With DFT (r2SCAN), we obtain for TaVC2 (R-3m) a crystallographic density D<sub>x</sub> of 10.49 g/cm³, a decomposition energy (negative if stable) of 62 meV atom⁻¹ and a density of states at the Fermi level of 0.35 per eV per atom.

Calculations on K<sub>2</sub>Zn<sub>3</sub>SiAs<sub>4</sub> (C222) with DFT (r2SCAN) yield a crystallographic density D<sub>x</sub> of 4.29 g/cm³, a decomposition energy (negative if stable) of 30 meV atom⁻¹ and an atomisation energy per atom of 2.67 eV per atom.

Calculations on Mg<sub>2</sub>HgZnS<sub>4</sub> (I-42m) with DFT (r2SCAN) yield a crystallographic density D<sub>x</sub> of 4.07 g/cm³, a decomposition energy (negative if stable) of 29 meV atom⁻¹ and an atomisation energy per atom of 3.26 eV per atom.

Calculations on Hf<sub>3</sub>ZrC<sub>2</sub> (R-3m) with DFT (r2SCAN) yield a crystallographic density D<sub>x</sub> of 10.87 g/cm³, a decomposition energy (negative if stable) of 44 meV atom⁻¹, an atomisation energy per atom of 7.40 eV per atom and a density of states at the Fermi level of 0.57 per eV per atom.

Calculations on SrAl<sub>2</sub>Si<sub>2</sub> (P-3m1) with DFT (r2SCAN) yield a crystallographic density D<sub>x</sub> of 2.90 g/cm³, a decomposition energy (negative if stable) of -63 meV atom⁻¹, an atomisation energy per atom of 4.02 eV per atom and a density of states at the Fermi level of 0.08 per eV per atom.

With DFT (r2SCAN), we obtain for Ba<sub>3</sub>MgSb<sub>2</sub>O<sub>9</sub> (P6<sub>3</sub>/mmc) a crystallographic density D<sub>x</sub> of 6.36 g/cm³, a decomposition energy (negative if stable) of -65 meV atom⁻¹ and an atomisation energy per atom of 5.10 eV per atom.

Calculations on Sr2Ga2O5 (Pbca) with DFT (r2SCAN) yield a crystallographic density D<sub>x</sub> of 5.08 g/cm³, a decomposition energy (negative if stable) of -1 meV atom⁻¹ and an atomisation energy per atom of 5.20 eV per atom.

Calculations on SrMgF<sub>4</sub> (Cmc2<sub>1</sub>) with r2SCAN+rVV10 yield a crystallographic density D<sub>x</sub> of 3.99 g/cm³, a decomposition energy (negative if stable) of 16 meV atom⁻¹ and an atomisation energy per atom of 5.27 eV per atom. Experimentally, SrMgF4 (Cmcm) has a density of 3.9 g/cm³ (X-ray density, X-ray powder diffraction).

Calculations on Sc<sub>4</sub>GeS<sub>2</sub> (Cmcm) with r2SCAN+rVV10 yield a crystallographic density D<sub>x</sub> of 3.90 g/cm³, a decomposition energy (negative if stable) of 30 meV atom⁻¹, an atomisation energy per atom of 5.43 eV per atom and a density of states at the Fermi level of 0.64 per eV per atom.

Calculations on YCrO3 (Pnma) with DFT (r2SCAN) yield a crystallographic density D<sub>x</sub> of 5.75 g/cm³, a decomposition energy (negative if stable) of -58 meV atom⁻¹ and an atomisation energy per atom of 6.44 eV per atom. As measured, it has a density of 5780 kg/m³.

Calculations on Ba<sub>4</sub>Zr<sub>3</sub>S<sub>10</sub> (I4/mmm) with r2SCAN+rVV10 yield a crystallographic density D<sub>x</sub> of 4.26 g/cm³, a decomposition energy (negative if stable) of 13 meV atom⁻¹ and an atomisation energy per atom of 5.56 eV per atom.

With optB86b-vdW, we obtain for Dy (P6<sub>3</sub>/mmc) a crystallographic density D<sub>x</sub> of 8.98 g/cm³, a decomposition energy (negative if stable) of 6 meV atom⁻¹ and a density of states at the Fermi level of 1.30 per eV per atom. In experiments on Dy (hcp, P63/mmc), the density is 8.55 g/cm³ (293 K).